Calculated properties

PBEsol ΔSCF on r²SCAN+rVV10 geometries gives an O atom (bonded to 3 Al of the surface) of reacted N2O (split into N2 (with no bond to the surface) and O (on Al)) on pristine aluminum (111) substrate (adsorbed at an areal density of 0.91/nm²) (remark: not checked against measurements; other products may be lower) an O 1s binding energy shift relative to O bonded to N in gas-phase N2O (work function of the adsorbate-free surface added) of -6.67 eV.

r²SCAN on r²SCAN+rVV10 geometries predicts that a surface Hf atom (bonded to 6 O, and to F of the adsorbate; 3.7 Å below the adsorbate-free surface's top heavy atom) beside intact adsorbed WF6 on non-crystalline HfO2 carrying 6.7 fluorine atoms per nm² of surface (adsorbed at an areal density of 0.84/nm²) (remark: one small patch, and a learned potential made the glass; the surface is metastable, as it has a lower form; a bond of the surface opens) has a Bader effective charge of hafnium in the ground state of 2.66 e and a net Bader charge of the core-ionized hafnium atom, core-hole charge included of 2.81 e.

rev-vdW-DF2 predicts that the surface reaction CHCCCHO(ads) + O(ads) → CHCCCO(ads) + OH(ads) on Ir(100) has a C-H bond length in the transition state (breaking bond) of 1.46 Å, a r(H···O) of the newly forming bond in the transition structure of 1.14 Å, an imaginary frequency of the transition state (magnitude, rigid slab) of 934 cm⁻¹, a net adsorbate charge at the transition state from Bader analysis of -0.97 e and a zero-point energy correction to the forward activation energy of -0.16 eV.

r²SCAN+rVV10 predicts that one N2 molecule in GeSe in non-crystalline form (at one cell's bottleneck, in a ring of 8 Ge and 5 Se atoms, centred 2.01 Å from the nearest atom of the undisturbed glass, closest contact N to Se 2.78 Å) (remark: a learned potential made the glass; the barrier is only a lower bound for its path; a lower path may be missing; the top is approximate, as no saddle converged) has a site-to-site jump distance across the barrier of 3.9 Å, a largest shift in position of a glass atom from before to after the hop of 1.1 Å, a barrier height of that single hop above the higher of its two minima, at coarser numerical settings of 0.00 eV and a saddle-point energy of that single hop relative to its lower-energy endpoint (lower-precision settings) of 1.20 eV.

r2SCAN meta-GGA predicts that decohesion at a (111) layer of bismuth atoms substituting for copper in Cu (Fm-3m, No. 225) (Bi areal density 18.09 nm⁻², i.e. 1 per 2D primitive cell, uncharged cell, interlayer spacing 2.06 Å at the cut) (remark: not checked against measurements; the guests by themselves already part the crystal) has an energy per unit cross-sectional area to cleave into two relaxed surfaces of 0.953 J/m^2.

r²SCAN+rVV10 predicts that polar orthorhombic (Pca21) ZrO2 with Mg on 6.25% of the cation sites and compensating vacancies on 3.12% of the O sites ((001) film at 0% biaxial strain, one quasi-random Zr30Mg2O62 cell, uniform polarization reversal through the tetragonal structure) (remark: the polar phase is strongly distorted) has a volume per cation site at the transition state of 33.78 Å^3 and a calculated VBM–CBM gap (at the transition state) of 4.33 eV.

HISS gives F on O's site in wurtzite BeO (P63mc) (net spin 0 μB at charge +1 and 1 μB at charge 0) (remark: one charge is never the lowest (negative U)) a mass-weighted displacement ΔQ between charge states +1 and 0 of 2.74 amu^½ Å and a ΔR_max between charge states +1 and 0 of 0.52 Å.

HSE06 hybrid DFT gives a W dopant on a Ti site in rutile (TiO2) (charge 0, spin 1, about Cs symmetry, nucleus: Ti with 6 O at 1.93 to 2.00 Å, 3.56 Å from the atom with the most spin) (remark: not checked against measurements) a ⁴⁷Ti quadrupolar coupling constant of -9.75 MHz and an asymmetry parameter of the electric-field-gradient (EFG) tensor of 0.70.